DFT results

VSn (P6/mmm), -2% biaxial strain in the (10-10) plane by vdW-DF → average DOS within approximately ±0.2 eV of the Fermi level 0.805 states/eV per atom
C3S8 (P-1), pressure: 3 GPa by rVV10 → lowest optical phonon frequency at Γ (imaginary shown as negative) 51.63 cm^-1